Simulation summary

With r2SCAN+rVV10, we obtain for the reaction [C4H9S]* + GaMe3 → Me* + [C4H9S]GaMe2 (GaMe3 = trimethylgallium) at a full inhibitor layer of butanethiol (bound by BuSH → C4H9S* + ½ H2; 5.6 per nm²), less one molecule per cell, on bare (100) face of TiN (simulation cell cross-section 1.78 nm²) (remark: not checked against measurements; in the adsorbed product the ligand only bridges to the surface; the reference layer relaxed to a lower form) a reaction energy with the products still adsorbed, referenced to the separated reactants of 0.12 eV. With transition-state theory on r2SCAN+rVV10, we obtain for the reaction C4H11OSi* + H2 → SiMe3(OMe) + H* at a full inhibitor layer of methoxytrimethylsilane (bound by SiMe3(OMe) → SiC4H11O* + ½ H2; 2.5 per nm²) on bare Ru(0001) (1.57 nm² cell, gas at 10 Pa) (remark: this method missed its lab check on layers' densities and losses; some of the layer's molecules broke further as it was packed) an activation energy from the local Arrhenius slope for gaseous product desorption at 250 °C of 0.73 eV, a log10 of the prefactor of desorption of the gaseous product in s⁻¹ at 250 °C of 18.0 and a log10 of the desorption rate constant of the gaseous product in s⁻¹ at 250 °C of 10.9. Calculations on the reaction MoO2(acac)2 → C10H13MoO6* + H* (by C-H scission; MoO2(acac)2 = bis(acetylacetonato)dioxomolybdenum) at a full inhibitor layer of acetylacetone (enol) (bound by Hacac → C5H7O2* + ½ H2; 2.7 per nm²), less one molecule per cell, on bare (110) face of tungsten (simulation cell cross-section 1.48 nm²) with optB88-vdW//r2SCAN+rVV10 (remark: not checked against measurements) yield a ΔE_TS (vs. separated reactants) of -3.77 eV, a ΔE‡ (from the adsorbed state) of 0.49 eV, a transition-state energy difference between the inhibited and uninhibited surfaces (inhibited − uninhibited, each at its best site) of 1.41 eV and a reaction energy with the products still adsorbed, referenced to the separated reactants of -4.32 eV. Calculations on the reaction Ru(chd)(CO)2* + H2 → RuH(CO)2(chd·H)* (and then RuC8H10O2 leaves to the gas) on β-Si3N4(0001) with 6.0 OH and 6.0 NH per nm², carrying the product of Ru(chd)(CO)3 → Ru(chd)(CO)2* + CO (simulation cell cross-section 1.50 nm²) with ωB97M-V//r2SCAN+rVV10 (remark: not checked against measurements; a higher saddle may lie on the way; a lower path may exist; an unconfirmed saddle; the reference surface relaxed to a lower form; the saddle may be that of another motion; the slab has a lower form) yield a ΔE_TS (vs. separated reactants) of 0.75 eV. Calculations on the reaction O-H* + HfCpCl3 → O-HfCl3* + CpH (HfCpCl3 = trichloro(cyclopentadienyl)hafnium) at a full inhibitor layer of acetylacetone (enol) (bound by Hacac + OH* → C5H7O2* + H2O; 3.3 per nm²) on amorphous HfO2 with 6.7 OH per nm² (1.19 nm² cell) with r2SCAN+rVV10 (remark: not checked against measurements; a surface atom is drawn up, over an unknown barrier; one patch of a glass that a learned potential made) yield a reaction energy with the products still adsorbed, referenced to the separated reactants of 0.53 eV and a net reaction energy with reactants and products at infinite separation of 0.98 eV. Calculations on the reaction C4H11O2Si* + H2 → C4H12O2Si + H* at a full inhibitor layer of butyltrihydroxysilane (bound by Si(nBu)(OH)3 + H* → SiC4H11O2* + H2O; 2.8 per nm²) on amorphous SiO2 surface bearing 4.1 OH groups per nm² (simulation cell cross-section 1.45 nm²) with optB88-vdW//r2SCAN+rVV10 (remark: r2SCAN+rVV10 missed its lab check on layers' densities and losses; one patch of a glass that a learned potential made; the slab has a lower form) yield a ΔE‡ (from the adsorbed state) of 2.66 eV, a ΔE_TS (vs. separated reactants) of 2.53 eV, a reaction energy with the products still adsorbed, referenced to the separated reactants of 0.82 eV, a net reaction energy with reactants and products at infinite separation of 2.45 eV and an energy of desorption of the volatile product of 1.62 eV. Calculations on the reaction [C4H9S]* + MoO2Cl2 → Cl* + [C4H9S]MoO2Cl at a full inhibitor layer of butanethiol (bound by BuSH → C4H9S* + ½ H2; 5.6 per nm²) on bare (110) face of copper (surface cell area 1.08 nm², p = 10 Pa) with transition-state theory on r2SCAN+rVV10 (remark: not checked against measurements; a lower path may exist; from a constrained structure, not a true saddle; the top may be a constrained point on the way into the layer; with estimated vibrations) yield a log10 of the frequency factor for reaction of the adsorbed molecule in s⁻¹ at 400 °C of 12.8 and a log k (base 10, k in s⁻¹) for the surface reaction from the adsorbed state at 400 °C of -2.5.